* amorphous InGaZnO4 (cooled at 3 K/ps), In atom (bonded to 6 O at 1.99 to 2.52 Å), defect-free, quenched sample 8: HSE06 on r2SCAN geometries (remark: such values missed their lab check, which had only other elements; a learned potential made the glass) quadrupole coupling constant C_Q of ¹¹⁵In -383 MHz